| formula | symmetry | theory | Bi s-orbital contribution to the top of the valence band [%] |
|---|---|---|---|
| elpasolite Rb₂NaBiF₆ | - | r2SCAN | 24 |
| Bi2Se3 | Immm | r2SCAN+rVV10 | 13 |